Relaxed structures from a DFT study of an In vacancy near the interface of Al2O3 on In-terminated InP(001)

They can include metastable forms and reference structures, such as a clean host or a free molecule. Learned potentials proposed many of the starting structures, and made any amorphous part.

A periodic cell (Al58H2In55O98P48, charge +1), relaxed in HSE06:
261
Lattice="11.8136 0 0 0 11.8136 0 0.3338 0.4991 31.6408" pbc="T T T"
In 6.458 5.731 0.024
In 0.567 0.162 0.075
O 7.916 10.843 0.122
In 9.024 3.1 0.159
In 2.789 3.347 0.245
In 11.508 6.371 0.19
In 6.117 0.052 0.454
In 8.972 9.261 0.936
In 2.975 9.125 1.002
P 4.57 4.764 1.618
P 7.468 1.804 1.723
P 10.33 4.704 1.729
P 7.369 7.506 1.807
P 1.63 1.724 1.859
P 1.397 7.459 1.887
P 10.706 10.805 1.893
P 4.595 10.658 2.074
In 9.024 0.344 3.209
In 0.098 3.257 3.162
In 5.977 3.298 3.194
In 3.125 6.128 3.247
In 8.906 6.15 3.317
In 6.03 9.015 3.393
In 0.125 9.172 3.376
In 3.061 0.361 3.456
P 10.45 1.831 4.715
P 1.611 4.671 4.711
P 7.554 10.617 4.704
P 4.669 1.782 4.837
P 7.436 4.686 4.812
P 4.478 7.633 4.84
P 10.401 7.694 4.798
P 1.64 10.597 4.904
In 0.094 0.36 6.195
In 3.1 3.239 6.214
In 9.011 3.253 6.213
In 0.153 6.212 6.163
In 6.113 0.201 6.291
In 6.005 6.202 6.297
In 8.933 9.197 6.292
In 3.148 9.159 6.4
P 10.475 4.743 7.649
P 1.633 1.744 7.678
P 4.556 4.668 7.742
P 1.528 7.7 7.736
P 7.73 1.647 7.8
P 7.464 7.725 7.772
P 10.318 10.875 7.795
P 4.734 10.557 7.904
In 3.06 0.214 9.143
P 8.969 0.303 9.136
In 0.095 3.21 9.073
In 8.977 6.187 9.11
In 6.076 3.176 9.188
In 3.016 6.159 9.165
In 11.795 9.177 9.188
In 6.279 9.172 9.587
P 10.309 1.633 10.37
P 4.489 1.746 10.608
P 1.472 4.707 10.615
P 7.462 4.743 10.612
P 4.5 7.598 10.65
P 10.32 7.696 10.646
P 1.516 10.607 10.616
In 8.49 9.134 11.807
In 8.893 3.172 11.975
In 2.919 9.018 12.026
In 2.92 3.211 12.072
In 11.789 6.171 12.117
In 11.724 11.98 12.055
In 5.918 6.117 12.165
In 5.753 0.4 12.302
P 10.124 10.489 13.401
P 1.388 1.738 13.487
P 7.46 1.76 13.536
P 10.35 4.6 13.546
P 4.391 10.489 13.488
P 4.417 4.614 13.578
P 1.458 7.632 13.598
P 7.44 7.578 13.597
In 2.909 0.237 14.886
In 2.943 6.105 15.034
In 11.615 9.035 14.983
In 5.961 9.129 14.97
In 8.89 12.046 15.02
In 5.88 3.157 15.078
In 11.793 3.179 15.124
In 8.905 6.054 15.103
P 1.281 10.709 16.306
P 4.568 1.424 16.412
P 4.543 7.574 16.42
P 7.244 10.749 16.441
P 10.35 1.629 16.59
P 7.385 4.563 16.599
P 1.519 4.661 16.564
P 10.445 7.433 16.658
In 2.871 9.105 17.387
In 8.769 9.08 17.513
In 3.006 2.903 17.655
In 6.26 6.413 17.95
In 0.257 0.434 18.146
In 8.776 2.94 18.13
O 1.439 7.926 18.338
In 6.01 0.3 18.462
In 0.477 6.124 18.464
O 7.241 8.085 18.567
O 1.454 2.006 18.761
O 7.726 1.367 19.13
O 4.388 3.283 19.141
H 9.566 4.007 19.23
O 2.649 10.111 19.257
O 8.593 10.188 19.326
O 4.281 0.648 19.735
O 3.308 5.946 19.662
Al 1.283 8.969 19.734
O 5.606 10.231 19.787
O 0.642 4.556 19.9
O 6.004 5.791 19.941
Al 7.103 9.258 19.905
Al 4.531 4.782 19.997
O 11.4 9.322 19.997
O 11.472 11.77 20.054
Al 1.072 2.88 20.239
Al 10.056 10.618 20.313
Al 3.931 10.81 20.297
O 11.682 6.906 20.6
Al 4.335 2.193 20.745
Al 7.91 1.389 20.953
O 11.36 2.432 21.006
O 6.203 2.152 21.112
Al 3.024 6.763 21.141
O 2.229 8.294 21.078
O 2.548 2.894 21.22
O 9.473 0.409 21.32
Al 0.379 5.459 21.388
O 7.105 8.191 21.364
Al 6.143 6.673 21.521
Al 10.924 8.302 21.487
O 4.694 3.976 21.58
O 9.514 9.491 21.575
O 8.486 3.026 21.683
Al 11.323 0.76 21.782
O 3.123 10.616 21.952
Al 10.208 3.222 22.139
Al 6.647 3.638 22.119
O 2.043 5.607 22.122
O 4.483 6.863 22.122
O 7.255 11.936 22.143
O 4.231 1.121 22.334
O 10.863 4.856 22.398
O 1.19 0.874 22.541
O 6.866 5.405 22.537
Al 3.008 4.042 22.59
O 9.821 7.352 22.625
Al 2.115 9.22 22.608
Al 8.424 8.531 22.668
O 0.298 9.014 22.669
Al 5.901 1.036 22.825
Al 8.903 11.497 23.009
Al 2.801 12.092 22.992
O 10.802 11.422 23.175
O 10.919 2.276 23.457
O 6.449 2.641 23.564
Al 10.19 5.994 23.654
O 1.561 3.691 23.766
O 2.844 8.07 23.768
O 8.502 9.95 23.839
O 4.095 4.718 23.867
Al 0.973 2.007 23.95
Al 3.773 6.532 23.972
O 7.563 7.68 24.018
Al 11.728 10.19 23.96
O 8.776 1.083 24.164
Al 7.167 5.99 24.239
O 1.749 10.3 24.207
O 8.869 5.172 24.448
O 2.741 1.189 24.54
O 6.101 0.413 24.598
O 11.663 6.328 24.602
Al 7.275 1.719 24.799
Al 1.132 5.076 24.871
O 5.269 6.823 24.857
Al 10.225 1.641 25.123
Al 2.363 8.942 25.233
Al 8.139 8.942 25.284
O 12.012 1.415 25.417
Al 4.976 4.539 25.392
O 6.718 4.741 25.414
O 2.568 5.928 25.382
O 10.963 9.555 25.41
O 6.331 9.558 25.595
O 9.407 7.578 25.755
Al 8.454 4.127 25.914
Al 11.324 7.75 25.874
O 10.158 3.322 26.001
Al 5.377 8.15 26.048
Al 3.65 1.377 26.06
O 4.556 2.953 26.139
Al 6.052 11.235 26.079
O 7.78 2.486 26.24
O 3.695 8.731 26.348
O 1.209 8.302 26.373
O 9.694 0.468 26.512
O 0.999 4.274 26.459
O 4.544 11.816 26.759
O 8.565 9.72 26.887
Al 10.242 10.518 26.884
Al 0.716 0.975 27
O 4.46 5.315 27.017
Al 2.579 5.078 27.147
O 11.059 6.541 27.217
Al 9.294 6.65 27.247
O 12.032 11.175 27.247
O 2.359 1.423 27.311
Al 11.378 3.595 27.26
O 6.527 7.453 27.256
O 8.602 5.059 27.448
O 6.911 12.083 27.433
Al 8.396 1.298 27.608
Al 2.572 8.083 27.742
Al 4.776 3.64 27.899
O 11.524 2.001 28.063
O 1.901 6.425 28.111
Al 5.521 6.325 28.271
Al 7.642 8.874 28.252
O 3.034 3.782 28.372
O 10.795 9.438 28.428
O 4.131 7.549 28.543
O 4.861 2.076 28.645
Al 12.063 6.144 28.572
O 6.076 9.687 28.641
Al 5.371 12.172 28.552
O 6.122 4.63 28.655
O 8.822 7.488 28.669
O 8.525 2.695 28.761
O 11.671 4.437 28.839
Al 0.393 10.377 28.779
Al 3.045 1.913 28.934
Al 7.85 4.268 28.922
O 1.982 9.528 28.856
O 9.207 12.157 29.069
O 3.676 11.943 29.343
Al 10.668 1.232 29.441
Al 5.157 8.552 29.57
Al 9.994 8.421 29.679
O 11.46 7.114 29.833
O 8.466 9.56 29.758
O 11.802 11.721 29.92
O 6.083 7.085 29.957
Al 3.014 10.499 29.967
Al 8.04 11.223 30.003
O 6.439 12.038 30.051
O 1.746 2.152 30.171
Al 0.587 3.508 30.19
O 8.11 4.843 30.638
O 10.917 2.511 30.743
O 4.159 9.369 30.72
H 4.32 3.126 30.856
O 1.3 4.732 31.235
O 10.384 8.488 31.431
O 2.133 10.85 31.443

A periodic cell (Al58H2In55O98P48, net moment 1 μB), relaxed in HSE06:
261
Lattice="11.8136 0 0 0 11.8136 0 0.3338 0.4991 31.6408" pbc="T T T"
In 6.397 5.682 0.033
In 0.487 0.132 0.076
O 7.794 10.767 0.13
In 8.945 3.044 0.177
In 11.445 6.295 0.197
In 2.708 3.299 0.27
In 6.01 11.813 0.452
In 8.864 9.184 0.924
In 2.876 9.078 0.993
P 4.475 4.724 1.608
P 7.354 1.751 1.721
P 10.245 4.635 1.738
P 7.275 7.428 1.82
P 1.497 1.692 1.86
P 1.301 7.416 1.886
P 10.584 10.755 1.857
P 4.468 10.627 2.082
In 8.911 0.281 3.206
In 5.829 3.225 3.2
In 11.779 3.185 3.224
In 8.796 6.042 3.331
In 3 6.053 3.252
In 5.897 8.947 3.367
In 11.787 9.119 3.353
In 2.894 0.31 3.467
P 1.489 4.609 4.742
P 7.421 10.542 4.665
P 10.307 1.747 4.761
P 4.449 1.77 4.845
P 7.333 4.552 4.815
P 4.351 7.564 4.816
P 10.302 7.587 4.767
P 1.415 10.58 4.894
In 5.922 0.149 6.185
In 5.867 6.071 6.242
In 11.828 6.119 6.215
In 8.803 9.074 6.212
In 11.723 0.305 6.327
In 8.868 3.124 6.315
In 2.872 3.164 6.348
In 2.908 9.081 6.292
P 10.341 4.662 7.702
P 1.421 7.632 7.747
P 7.347 7.59 7.671
P 4.392 10.591 7.701
P 7.495 1.435 7.804
P 4.457 4.596 7.76
P 10.101 10.659 7.802
P 1.315 1.771 7.879
P 8.861 0.195 9.132
In 8.859 6.141 9.139
In 5.908 9.112 9.11
In 2.911 0.263 9.19
In 6.013 3.133 9.227
In 2.988 6.156 9.185
In 11.762 9.162 9.231
In 11.557 3.212 9.479
P 7.54 10.671 10.381
P 4.456 1.71 10.635
P 4.513 7.62 10.64
P 10.372 7.581 10.641
P 7.571 4.56 10.654
P 1.51 4.709 10.653
P 1.396 10.672 10.688
In 9.46 3.011 11.787
In 6.105 0.342 12.022
In 2.965 9.128 12.041
In 8.956 9.148 12.038
In 3.001 3.24 12.092
In 6.061 6.106 12.085
In 11.685 0.427 12.17
In 11.911 6.178 12.18
P 7.674 1.831 13.385
P 4.565 10.588 13.374
P 4.541 4.663 13.545
P 7.525 7.63 13.548
P 1.544 1.799 13.593
P 10.452 4.633 13.583
P 1.574 7.681 13.625
P 10.362 10.553 13.611
In 3.118 0.262 14.859
In 6.017 9.18 14.915
In 8.917 0.307 15.016
In 6.07 3.172 14.951
In 3.062 6.125 15.02
In 8.995 6.095 15.085
In 11.803 9.051 15.111
In 11.894 3.233 15.16
P 1.473 10.769 16.331
P 4.727 1.507 16.39
P 4.645 7.606 16.407
P 7.299 10.771 16.433
P 10.427 1.663 16.602
P 7.479 4.596 16.572
P 1.626 4.715 16.579
P 10.519 7.45 16.698
In 2.984 9.115 17.427
In 8.828 9.11 17.501
In 3.091 2.926 17.62
In 6.347 6.424 17.932
In 0.336 0.46 18.131
In 8.853 2.974 18.122
O 1.503 7.957 18.346
In 6.063 0.348 18.431
In 0.511 6.16 18.443
O 7.311 8.102 18.567
O 1.528 2.04 18.747
O 7.778 1.402 19.126
O 4.435 3.306 19.146
H 9.583 4.038 19.269
O 2.71 10.123 19.293
O 8.642 10.212 19.325
O 4.333 0.667 19.735
O 3.347 5.969 19.67
Al 1.331 8.995 19.74
O 5.654 10.245 19.795
O 0.676 4.585 19.892
O 6.045 5.819 19.934
Al 7.151 9.279 19.894
Al 4.574 4.809 19.992
O 11.446 9.344 20.009
O 11.519 11.792 20.043
Al 1.117 2.91 20.216
Al 10.103 10.638 20.304
Al 3.992 10.832 20.31
O 11.711 6.931 20.612
Al 4.372 2.219 20.73
Al 7.952 1.41 20.94
O 11.409 2.453 21.003
O 6.24 2.167 21.112
Al 3.055 6.784 21.145
O 2.256 8.312 21.096
O 2.582 2.915 21.216
O 9.517 0.431 21.316
Al 0.409 5.479 21.38
O 7.141 8.211 21.36
Al 6.175 6.696 21.514
Al 10.957 8.323 21.492
O 4.733 3.999 21.577
O 9.55 9.521 21.583
O 8.522 3.042 21.686
Al 11.363 0.773 21.764
O 3.166 10.637 21.975
Al 10.245 3.235 22.127
Al 6.678 3.656 22.113
O 2.073 5.625 22.127
O 4.516 6.884 22.128
O 7.294 11.953 22.131
O 4.262 1.153 22.328
O 10.892 4.872 22.392
O 1.218 0.888 22.539
O 6.895 5.423 22.532
Al 3.033 4.056 22.584
O 9.841 7.371 22.627
Al 2.142 9.243 22.62
Al 8.448 8.55 22.663
O 0.324 9.028 22.682
Al 5.937 1.057 22.799
Al 8.937 11.504 22.994
Al 2.836 12.127 22.981
O 10.832 11.44 23.178
O 10.942 2.294 23.457
O 6.481 2.655 23.559
Al 10.207 6.002 23.642
O 1.579 3.701 23.763
O 2.864 8.083 23.777
O 8.516 9.964 23.839
Al 0.987 2.017 23.949
O 4.112 4.732 23.865
Al 3.787 6.543 23.963
O 7.57 7.694 24.011
Al 11.745 10.201 23.97
O 8.798 1.085 24.16
Al 7.19 6 24.233
O 1.76 10.307 24.228
O 8.886 5.183 24.446
O 2.754 1.211 24.535
O 6.115 0.42 24.58
O 11.671 6.336 24.603
Al 7.294 1.719 24.787
Al 1.14 5.081 24.865
O 5.272 6.826 24.869
Al 10.239 1.643 25.116
Al 2.368 8.946 25.241
Al 8.14 8.952 25.278
O 12.022 1.415 25.417
Al 4.984 4.568 25.395
O 6.729 4.755 25.41
O 2.575 5.93 25.382
O 10.963 9.56 25.412
O 6.325 9.566 25.594
O 9.406 7.585 25.757
Al 8.457 4.127 25.907
Al 11.324 7.753 25.873
O 10.158 3.321 25.992
Al 3.643 1.401 26.061
O 4.553 2.975 26.137
Al 5.375 8.157 26.054
Al 6.042 11.248 26.061
O 7.778 2.487 26.235
O 1.21 8.303 26.375
O 3.695 8.738 26.361
O 9.69 0.469 26.517
O 0.995 4.279 26.455
O 4.533 11.829 26.745
O 8.557 9.72 26.888
Al 10.235 10.515 26.884
Al 0.707 0.976 27.007
O 4.458 5.329 27.023
Al 2.575 5.086 27.143
O 11.058 6.543 27.214
Al 9.294 6.646 27.241
O 2.348 1.439 27.31
Al 11.372 3.595 27.253
O 6.519 7.459 27.265
O 12.024 11.175 27.251
O 8.603 5.053 27.445
O 6.892 12.085 27.424
Al 8.379 1.291 27.603
Al 2.564 8.086 27.747
Al 4.766 3.649 27.896
O 11.501 1.999 28.059
O 1.893 6.427 28.112
Al 5.511 6.329 28.28
Al 7.635 8.863 28.251
O 3.027 3.796 28.373
O 10.786 9.426 28.431
Al 5.344 12.183 28.539
O 4.84 2.083 28.637
O 6.118 4.629 28.648
Al 12.056 6.141 28.573
O 4.119 7.554 28.552
O 8.812 7.475 28.664
O 6.078 9.678 28.667
O 8.526 2.69 28.752
O 11.647 4.436 28.832
Al 0.377 10.372 28.782
Al 3.021 1.931 28.942
Al 7.843 4.26 28.917
O 1.97 9.53 28.852
O 9.157 12.145 29.078
O 3.65 11.949 29.337
Al 10.618 1.23 29.427
Al 5.143 8.55 29.589
Al 9.979 8.402 29.681
O 11.46 7.116 29.835
O 8.462 9.55 29.753
O 11.754 11.717 29.91
O 6.059 7.072 29.967
Al 2.995 10.504 29.967
Al 7.982 11.2 30.001
O 6.393 12.042 30.039
O 1.699 2.151 30.157
Al 0.528 3.493 30.192
O 8.068 4.813 30.643
O 10.86 2.495 30.738
O 4.133 9.372 30.728
H 4.226 3.03 30.888
O 1.233 4.719 31.24
O 10.301 8.407 31.445
O 2.075 10.835 31.422

A periodic cell (Al58H2In55O98P48, charge -1), relaxed in HSE06:
261
Lattice="11.8136 0 0 0 11.8136 0 0.3338 0.4991 31.6408" pbc="T T T"
In 6.401 5.701 0.037
In 0.487 0.143 0.086
O 7.797 10.779 0.128
In 8.95 3.064 0.185
In 11.443 6.322 0.202
In 2.715 3.317 0.278
In 6.015 0.015 0.455
In 8.87 9.202 0.939
In 2.884 9.096 0.999
P 4.478 4.746 1.601
P 7.357 1.77 1.718
P 10.249 4.657 1.738
P 7.276 7.449 1.82
P 1.502 1.71 1.861
P 1.303 7.438 1.883
P 10.582 10.787 1.852
P 4.474 10.646 2.082
In 8.911 0.304 3.22
In 5.833 3.246 3.2
In 11.786 3.207 3.233
In 3.004 6.074 3.255
In 8.8 6.066 3.339
In 11.794 9.156 3.347
In 5.903 8.969 3.379
In 2.902 0.333 3.475
P 1.498 4.634 4.738
P 10.299 7.638 4.745
P 7.423 10.565 4.675
P 4.463 1.792 4.84
P 10.312 1.768 4.761
P 7.331 4.575 4.806
P 4.354 7.585 4.818
P 1.425 10.6 4.892
In 5.925 0.174 6.206
In 11.833 6.173 6.188
In 8.807 9.097 6.233
In 11.738 0.331 6.335
In 8.874 3.155 6.316
In 5.873 6.092 6.254
In 2.916 9.104 6.306
In 2.88 3.18 6.352
P 10.342 4.733 7.636
P 7.349 7.609 7.683
P 4.388 10.617 7.717
P 7.503 1.462 7.807
P 4.464 4.614 7.76
P 1.426 7.655 7.75
P 10.114 10.685 7.811
P 1.322 1.807 7.865
P 8.874 0.226 9.138
In 5.912 9.134 9.127
In 2.876 0.28 9.21
In 8.846 6.12 9.152
In 2.996 6.172 9.198
In 6.021 3.163 9.253
In 11.771 9.181 9.256
In 11.481 3.244 9.433
P 7.557 10.687 10.39
P 4.457 1.711 10.631
P 1.513 4.703 10.616
P 4.515 7.64 10.649
P 10.375 7.574 10.634
P 7.621 4.509 10.688
P 1.346 10.719 10.733
In 9.665 2.779 11.76
In 6.104 0.348 12.035
In 2.936 9.144 12.035
In 2.978 3.23 12.084
In 6.072 6.07 12.052
In 8.965 9.13 12.05
In 11.527 0.47 12.231
In 11.916 6.147 12.161
P 7.674 1.833 13.387
P 4.568 10.569 13.373
P 4.539 4.646 13.53
P 10.46 4.576 13.545
P 7.522 7.595 13.539
P 1.551 1.76 13.591
P 1.572 7.658 13.619
P 10.354 10.481 13.674
In 3.12 0.241 14.854
In 6.056 3.137 14.932
In 6.017 9.149 14.902
In 8.893 0.28 15.002
In 8.996 6.033 15.047
In 3.068 6.104 15
In 11.913 3.213 15.137
In 11.8 8.989 15.132
P 1.467 10.74 16.329
P 4.72 1.486 16.399
P 4.643 7.583 16.406
P 7.29 10.739 16.439
P 10.424 1.644 16.584
P 7.467 4.567 16.56
P 1.632 4.699 16.572
P 10.502 7.387 16.707
In 2.981 9.094 17.422
In 8.824 9.076 17.49
In 3.086 2.91 17.612
In 6.351 6.4 17.918
In 0.33 0.45 18.11
In 8.852 2.953 18.098
In 6.058 0.334 18.413
In 0.485 6.141 18.41
O 1.503 7.93 18.352
O 7.31 8.075 18.572
O 1.525 2.025 18.751
O 7.771 1.387 19.124
O 4.427 3.29 19.151
H 9.572 4 19.27
O 2.709 10.101 19.296
O 8.643 10.186 19.323
O 4.335 0.65 19.745
O 3.357 5.96 19.673
Al 1.329 8.974 19.736
O 5.648 10.219 19.805
O 0.672 4.58 19.888
O 6.051 5.801 19.934
Al 7.147 9.261 19.885
Al 4.577 4.796 19.987
O 11.447 9.336 20.013
O 11.514 11.782 20.035
Al 1.115 2.906 20.211
Al 10.1 10.624 20.295
Al 3.992 10.814 20.307
O 11.709 6.93 20.626
Al 4.368 2.207 20.725
Al 7.95 1.403 20.932
O 11.411 2.445 21.009
O 6.237 2.161 21.114
Al 3.057 6.776 21.141
O 2.254 8.303 21.102
O 2.577 2.91 21.218
O 9.515 0.426 21.311
Al 0.411 5.475 21.373
O 7.145 8.2 21.361
Al 6.175 6.686 21.506
Al 10.958 8.319 21.497
O 4.733 3.993 21.579
O 9.552 9.521 21.589
Al 11.366 0.756 21.741
O 8.52 3.036 21.687
O 3.164 10.633 21.978
Al 10.245 3.228 22.126
Al 6.677 3.651 22.109
O 2.075 5.62 22.127
O 4.517 6.883 22.129
O 7.295 11.951 22.134
O 4.26 1.155 22.334
O 10.893 4.867 22.388
O 1.213 0.882 22.539
O 6.896 5.419 22.533
Al 3.035 4.051 22.581
O 9.838 7.369 22.634
Al 2.14 9.24 22.619
Al 8.446 8.547 22.662
O 0.323 9.027 22.688
Al 5.937 1.059 22.794
Al 8.939 11.502 22.988
Al 2.834 12.126 22.98
O 10.833 11.442 23.175
O 10.938 2.31 23.472
O 6.483 2.655 23.558
Al 10.211 5.996 23.637
O 1.58 3.699 23.764
O 2.863 8.084 23.78
O 8.513 9.963 23.838
Al 0.978 2.017 23.944
O 4.111 4.734 23.864
Al 3.786 6.543 23.954
O 7.566 7.693 24.015
Al 11.745 10.205 23.97
O 8.801 1.08 24.16
Al 7.198 5.996 24.229
O 1.758 10.307 24.232
O 8.889 5.182 24.447
O 2.751 1.21 24.535
O 6.116 0.42 24.58
O 11.67 6.333 24.604
Al 7.297 1.717 24.782
Al 1.141 5.078 24.863
O 5.262 6.823 24.873
Al 10.238 1.648 25.117
Al 2.365 8.947 25.242
Al 8.136 8.953 25.276
O 12.02 1.413 25.417
Al 4.981 4.585 25.396
O 6.73 4.761 25.412
O 2.573 5.93 25.383
O 10.962 9.563 25.412
O 6.319 9.568 25.592
O 9.403 7.589 25.759
Al 8.456 4.13 25.91
Al 11.321 7.754 25.871
O 10.156 3.325 26
Al 3.643 1.409 26.058
O 4.549 2.987 26.135
Al 5.37 8.159 26.053
Al 6.04 11.251 26.061
O 7.778 2.489 26.229
O 1.206 8.304 26.375
O 3.691 8.741 26.364
O 9.689 0.472 26.519
O 0.993 4.281 26.456
O 4.533 11.837 26.742
O 8.553 9.726 26.883
Al 10.233 10.519 26.882
Al 0.708 0.979 27.006
O 4.455 5.339 27.027
Al 2.571 5.091 27.144
O 11.055 6.547 27.216
Al 9.291 6.652 27.244
O 12.025 11.178 27.25
O 2.348 1.446 27.309
Al 11.373 3.599 27.257
O 6.514 7.465 27.264
O 8.599 5.061 27.447
O 6.892 12.089 27.423
Al 8.378 1.298 27.603
Al 2.56 8.091 27.75
Al 4.764 3.656 27.895
O 11.501 2.002 28.058
O 1.888 6.431 28.113
Al 7.627 8.873 28.247
Al 5.508 6.337 28.284
O 3.026 3.802 28.372
O 10.781 9.436 28.428
Al 5.343 12.188 28.538
O 4.839 2.089 28.633
Al 12.051 6.147 28.578
O 4.113 7.559 28.556
O 8.511 2.698 28.746
O 6.114 4.637 28.65
O 8.806 7.485 28.662
O 6.065 9.686 28.653
O 11.647 4.441 28.833
Al 0.375 10.379 28.784
Al 3.02 1.938 28.943
Al 7.839 4.27 28.921
O 1.967 9.535 28.854
O 9.16 12.158 29.081
O 3.649 11.955 29.333
Al 10.626 1.236 29.432
Al 5.138 8.56 29.586
Al 9.971 8.416 29.681
O 8.453 9.563 29.742
O 11.45 7.124 29.835
O 11.757 11.722 29.91
O 6.061 7.086 29.964
Al 2.992 10.513 29.969
Al 7.984 11.214 30.003
O 6.393 12.048 30.037
O 1.695 2.155 30.151
Al 0.531 3.501 30.197
O 8.07 4.828 30.641
O 10.86 2.506 30.736
O 4.132 9.383 30.726
H 4.217 3.034 30.886
O 1.241 4.731 31.233
O 10.302 8.435 31.44
O 2.076 10.847 31.423
